Computed values

niobium tungsten rhenium sulfide NbWReS6, nanosheet, strained +3.6% along both in-plane axes / r²SCAN / IP: 5.68 eV
Br2Cu3I in P-3m1, No. 164 / GFN1-xTB (tight binding) / theoretical E_g: 1.29 eV
ordered Mg0.5Zn0.5O in Pmc2_1, No. 26, [100] axis strained uniaxially by -0.8% / r²SCAN / mean atomic volume: 11.8 Å3/atom
tantalum niobium molybdenum selenide TaNbMo2Se8, nanosheet / GGA-PBEsol / density of states within about 0.2 eV of the Fermi energy: 0.606 states/eV per atom